{"formula": "Br12LiRhSc6", "sg": "R-3, #148", "xc": "r²SCAN", "compression modulus [GPa]": 25}
{"formula": "FHf2LiO4", "sg": "Cmcm, #63", "case": "(001)-oriented surface", "xc": "r²SCAN", "surface energy per unit area [J/m^2]": 0.52}
{"formula": "Lu2O(CO3)2", "sg": "P42/m", "xc": "r2SCAN+rVV10", "E_form [eV per atom]": -2.54}
{"formula": "Ba3Si4Te", "sg": "Pnma, #62", "xc": "r²SCAN", "volume [Å³ per atom]": 34.4}